First-principles data

Mn2Ba2Sb2O (P6_3/mmc) by r2SCAN+rVV10 → bulk over shear modulus 1.63, longitudinal sound speed 3.99 km/s, transverse sound speed 2.32 km/s, mean sound speed 2.57 km/s, Debye temperature 255 K, minimum lattice thermal conductivity 0.53 W/(m K)
CrNi2Te3 (P2_1/m) by r2SCAN+rVV10 → shear modulus 20.0 GPa, Young's modulus 50.2 GPa, Poisson ratio 0.25, density 6.93 g/cm³, hydrostatic bulk modulus 31.2 GPa, universal anisotropy index 1.7
Ba3IrIn2 (C2/c) by DFT (r2SCAN) → electrons per atom (filled shells, Ba 5p) 6.0, band centre from the Fermi level (filled shells, Ba 5p) -14.12 eV, electrons per atom (filled shells, Ir 5d) 8.5, band centre from the Fermi level (filled shells, Ir 5d) -1.98 eV, electrons per atom (filled shells, In 5s) 1.4, band centre from the Fermi level (filled shells, In 5s) -5.53 eV
NbSiP (I4/mmm) by DFT (r2SCAN) → formation energy -0.63 eV/atom
RuPtSrO6 (P312) by DFT (r2SCAN) → states at the Fermi level per eV per atom of its element (Sr 4d) 0.061, states at the Fermi level per eV per atom of its element (Pt 5d) 0.71, states at the Fermi level per eV per atom of its element (Ru 4d) 0.98, states at the Fermi level per eV per atom of its element (O 2p) 0.37
NbY5N6 (C2/m) by DFT (r2SCAN) → states at the Fermi level 0.23 per eV per atom
La6PSe3S2 (C2/m) by r2SCAN+rVV10 → interband ε2 (3 eV) 3.4, interband ε2 (5 eV) 6.2
AuPt2Ti (P4/mmm) by DFT (r2SCAN) → states at the Fermi level per eV per atom of its element (Ti 3d) 0.72, states at the Fermi level per eV per atom of its element (Pt 5d) 0.16, states at the Fermi level per eV per atom of its element (Au 5d) 0.039